Calculated properties

Within BSE on r²SCAN, trigonal NOF₃ (P3̄m1) is found to have a linear dichroism of the F K edge of 3.347 Mb and a depth of the F K edge's first peak under the conduction band by the Bethe-Salpeter equation of 7.3 eV.